r²SCAN predicts that single hydrogen atom at an oxygen vacancy site in amorphous In-Ga-Zn oxide, cation ratio In:Ga:Zn = 5:1:6 (mean across sites) (remark: a learned potential made the glass; not checked against measurements; in r2SCAN it would probably ionise first at some sites) has a minimum one-step migration barrier of H from a metal cation to a lattice oxygen, giving OH, in the +1 charge state of 1.07 eV and a lowest elementary-step migration energy of metal-bound H to another metal, charge +1 of 1.36 eV.

HSE06 (relaxed in HSE06) predicts that an O vacancy holding two H in amorphous InGaZnO4 (mean over sites) (remark: a learned potential made the glass; not checked against measurements) has a lowest energy barrier for converting two metal-bonded hydrogen atoms into one metal-bonded hydrogen and a hydroxyl group in a single hop (charge state 0) of 1.34 eV and a lowest elementary-step migration energy of metal-bound H to another metal, charge 0 of 0.77 eV.